crystal, case, theory, remark, ΔE_ads (negative means binding) [eV]
Cl2 on α-quartz SiO2(0001) with 9.7 geminal silanols per nm², associative (non-dissociative) adsorption at 0.70 nm⁻², HSE06-D3//r2SCAN+rVV10, the same calculation in r2SCAN+rVV10 missed its lab check, -0.24
"Al(NEt2)3 adsorbed on hydroxylated α-Al2O3(0001), with 15.3 bridging OH per nm²", associative (non-dissociative) adsorption at 0.73 nm⁻², RPBE-D3//r2SCAN+rVV10, "not checked against measurements; counts from the monomer, though the vapour can be largely dimers; a bond of the surface opens", -1.62
MeSO3H adsorbed on amorphous HfO2 with 6.7 OH per nm², associative (non-dissociative) adsorption at 0.84 nm⁻², RPBE-D3//r2SCAN+rVV10, "not checked against measurements; one small patch, and a learned potential made the glass; at best metastable, as a reacted form is lower in r2SCAN+rVV10", -1.09
"Zr(NEtMe)4 adsorbed on Si(100)-(2×1), with one F on each dimer atom", associative (non-dissociative) adsorption at 0.42 nm⁻², rev-vdW-DF2//r2SCAN+rVV10, "not checked against measurements; partly dissociated, with a bond stretched by over 18%; at best metastable, as a reacted form is lower in r2SCAN+rVV10", -1.40